Crystal & Symmetry & Case & Theory & Remark & Result \\
\hline
monoclinic HfO2 & P21/c & S on O's site next to Ti on Hf's site, charge -2, spin 1, on the O site with 3 Hf at a mean 2.08 Å, about C1 symmetry, nucleus: O with 3 Hf at 2.10 to 2.15 Å and 1 Ti at 2.22 Å, 2.22 Å from the atom with the most spin & r2SCAN on HSE06 geometries & in a test radical the isotropic part was over 25% off the all-electron value & ¹⁷O isotropic hyperfine coupling constant -0.99 MHz; ¹⁷O anisotropic HFCC A$_{aniso}$ (A∥ = A$_{iso}$ + 2A_aniso) 1.22 MHz \\
α-Al2O3 & R-3c & Re on Al's site, charge +1, spin 3/2, about C3 symmetry, nucleus: O with 4 Al at 1.82 to 1.98 Å, 3.85 Å from the atom with the most spin, mean of 3 alike & DD-PBE0 on HSE06 geometries & - & ¹⁷O isotropic hyperfine coupling constant -1.09 MHz; ¹⁷O anisotropic HFCC A$_{aniso}$ (A∥ = A$_{iso}$ + 2A_aniso) -0.32 MHz; ¹⁷O nuclear quadrupole coupling e²Qq/h 2.29 MHz; spin density integrated over the atom's Voronoi cell 0.003 electrons \\
monoclinic ZrO$_{2}$ & P2$_{1}$/c & $\mathrm{Ga_{Zr}}$–$\mathrm{N_{O}}$ complex, charge -1, spin 1/2, on the O site with 3 Zr at a mean 2.09 Å, about C1 symmetry, nucleus: O with 1 Ga at 1.93 Å and 2 Zr at 2.01 to 2.13 Å, 2.82 Å from the atom with the most spin & HSE06 & this charge is never the stable one & ¹⁷O isotropic hyperfine coupling constant -4.07 MHz; ¹⁷O anisotropic HFCC A$_{aniso}$ (A∥ = A$_{iso}$ + 2A_aniso) -2.08 MHz; ¹⁷O nuclear quadrupole coupling e²Qq/h -1.98 MHz; EFG asymmetry parameter η 0.37; spin density integrated over the atom's Voronoi cell 0.011 electrons; site-projected net spin of s character (PAW sphere) 0.001 electrons \\